DFT results

a MoWTaSi₆(110) slab (space group I4mm) (t_film = 4.5 Å) was studied in r²SCAN, where its surface energy γ equals 2.24 J m-2.
Within BEEF-vdW, a RuCs₄O₄(001) slab (space group I4/m) (t_film = 11.8 Å) (remark: not the ground state; doubtful: it includes the strain energy of another functional's geometry) is found to have a surface energy γ of 0.23 J m-2.
The (010) surface of In2TeMoO8 (space group Cmmm) (6.9 Å film) was studied in SevenNet-l3i5 (machine-learned potential), where its surface energy γ equals 0.30 J m-2.
Within HSE, the (001) surface of RbSnCl2I (space group P21/m) (8.2 Å film) is found to have a surface energy γ of 0.03 J m-2.
an ordered Cd₀.₂Zn₀.₈S(010) slab (space group Imm2) (t_film = 9.6 Å) was studied in r2SCAN+D4, where its surface energy γ equals 0.65 J m-2.
a CuPdYLa(110) slab (space group F4̄3m) (t_film = 5.0 Å) was studied in PET-OMat-S (machine-learned potential), where its surface energy γ equals 0.63 J m-2.
Within HSE, a SnCu₂P₂(101̄1) slab (space group P3̄m1) (t_film = 11.8 Å) (remark: doubtful: it includes the strain energy of another functional's geometry) is found to have a surface energy γ of 0.48 J m-2.
Within r2SCAN+rVV10, the (101) surface of LaNi4Si2 (space group I4/mcm) (12.8 Å film) is found to have a surface energy γ of 1.88 J m-2.
Within HSE, a ZrCr₂S₄(001) slab (space group C2/m) (t_film = 16.2 Å) (remark: doubtful: it includes the strain energy of another functional's geometry) is found to have a surface energy γ of 0.27 J m-2.
an In₂CuSe₃Cl(010) slab (space group Cm) (t_film = 4.1 Å) was studied in GGA-PBEsol, where its surface energy γ equals 0.33 J m-2.
Within r²SCAN, a Ni₂TiHf₂(001) slab (space group Immm) (t_film = 4.2 Å) is found to have a surface energy γ of 2.39 J m-2.
a BeRbF₃(001) slab (space group P2₁2₁2₁) (t_film = 18.8 Å) was studied in SCAN+rVV10 (remark: doubtful: it includes the strain energy of another functional's geometry), where its surface energy γ equals 0.20 J m-2.
a VCoO₄(001) slab (space group C2/m) (t_film = 5.9 Å) was studied in r2SCAN+rVV10 (remark: doubtful: it includes the strain energy of another functional's geometry), where its surface energy γ equals 0.93 J m-2.
Within HSE, a Ga₆Zr₁₀N(112̄0) slab (space group P3̄1m) (t_film = 8.1 Å) (remark: doubtful: it includes the strain energy of another functional's geometry) is found to have a surface energy γ of 2.01 J m-2.
Within HSE, an IrSi(100) slab (space group P2₁/c) (t_film = 12.6 Å) (remark: doubtful: it includes the strain energy of another functional's geometry) is found to have a surface energy γ of 1.92 J m-2.
a PdIrBaO₆(112̄0) slab (space group P312) (t_film = 7.8 Å) was studied in HSE (remark: doubtful: it includes the strain energy of another functional's geometry), where its surface energy γ equals 1.06 J m-2.